DFT results

bare Cu(111) versus methylated amorphous SiO2 (a model of SiOCH), with 2.8 Si-CH3 and 1.4 OH per nm², initial uptake of (cyclopentadienyl)tris(dimethylamido)hafnium with no inhibitor, precursor at 10 Pa; transition-state theory on r2SCAN+rVV10 (no better than guessing on published processes) (remark: this method missed its lab check on sticking probabilities; first steps on ideal surfaces, not a film's selectivity; one patch of a glass that a learned potential made; the slab may have a lower form; this approach missed its lab check on selectivity; uptake on Cu(111) may be too high); log10 of the ratio of the uptake rate on Cu(111) to that on SiOCH at 150 °C: 0.0; log10 of the ratio of the uptake rate on Cu(111) to that on SiOCH at 250 °C: -0.1; log10 of the ratio of the uptake rate on Cu(111) to that on SiOCH at 350 °C: -0.3